According to optB88-vdW, NbSe2 in P6_3/mmc, no. 194 has a near-Fermi-level density of states (DOS, window half-width ≈ 0.4 eV) of 0.637 states/eV per atom. At the HSE06 level, a neutral Mo vacancy (next to 2 Co, 10 Mo and 2 Ti) in TiMo6Co in C2/m (24-atom cell) shows a near-Fermi-level density of states (DOS, window half-width ≈ 0.4 eV) of 0.615 states/eV per atom, a spin polarization around the Fermi energy of 8.99 %, a total spin moment per cell of 6.538 μB and a maximum site-projected spin moment of 2.110 μB. At the r2SCAN level, WC-type ZrTe shows a near-Fermi-level density of states (DOS, window half-width ≈ 0.4 eV) of 0.235 states/eV per atom. According to HSE06, Ta6AuSb in P-4m2, no. 115 has a near-Fermi-level density of states (DOS, window half-width ≈ 0.4 eV) of 0.707 states/eV per atom. At the MGGAC level, Pd4Cu5 in Immm shows a near-Fermi-level density of states (DOS, window half-width ≈ 0.4 eV) of 0.511 states/eV per atom. At the PBEsol level, neutral S(As) (site 1 of 2) in Y8SiAs4S3 in R-3m, no. 166 (32-atom simulation cell) shows a near-Fermi-level density of states (DOS, window half-width ≈ 0.4 eV) of 0.264 states/eV per atom. At the PBEsol level, N(O) in Hf2Zr2C3O in R-3m, no. 166 (substitution level 1/4) shows a near-Fermi-level density of states (DOS, window half-width ≈ 0.4 eV) of 0.266 states/eV per atom. According to r2SCAN, Al substituting for Cu in L12 AuCu3 in Pm-3m (1 in 24) (remark: doubtful) has a near-Fermi-level density of states (DOS, window half-width ≈ 0.4 eV) of 0.292 states/eV per atom. According to HISS, Bi(Mo) (3-fold site) in HfMoCN in P31m, no. 157 (substitution level 1/9) has a near-Fermi-level density of states (DOS, window half-width ≈ 0.4 eV) of 0.207 states/eV per atom. According to rVV10, vanadium on the Nb site (site 1 of 2) in ordered NbW0.5Mo0.5Se4 in P3m1, no. 156 (substitution level 1/8) has a near-Fermi-level density of states (DOS, window half-width ≈ 0.4 eV) of 0.357 states/eV per atom, a spin polarization around the Fermi energy of -3.88 % and a maximum site-projected spin moment of 1.234 μB. At the r²SCAN+D3(BJ)-ATM level, P(Se) (site 2 of 3) in ordered HfS0.75Se0.75Te0.5 in Cm, no. 8 (substitution level 1/6) shows a near-Fermi-level density of states (DOS, window half-width ≈ 0.4 eV) of 0.150 states/eV per atom. According to TM, Ag(Au) (next to 8 Au and 4 Mo) in MoNiAu2 in P4mm, no. 99 (substitution level 1/16) (remark: doubtful: the cells may differ in a second way, such as a distortion that only some of them made, so their differences needn't come from the stated change) has a near-Fermi-level density of states (DOS, window half-width ≈ 0.4 eV) of 0.658 states/eV per atom. According to r2SCAN, Ag(Ni) in Ti2Ni2Al in P4/mbm, no. 127 (substitution level 1/12) has a near-Fermi-level density of states (DOS, window half-width ≈ 0.4 eV) of 0.640 states/eV per atom. According to HSE06, VNiP in P-62m, no. 189 has a near-Fermi-level density of states (DOS, window half-width ≈ 0.4 eV) of 0.407 states/eV per atom. At the PBEsol level, Sb(Te) (3-fold site) in LaMnOTe2 in C2/m, no. 12 (substitution level 1/12) (remark: not the ground state) shows a near-Fermi-level density of states (DOS, window half-width ≈ 0.4 eV) of 0.423 states/eV per atom, a total spin moment per cell of 22.86 μB and a maximum site-projected spin moment of 3.733 μB. According to HSE06, MoN in P6_3/mmc, no. 194 has a near-Fermi-level density of states (DOS, window half-width ≈ 0.4 eV) of 0.311 states/eV per atom.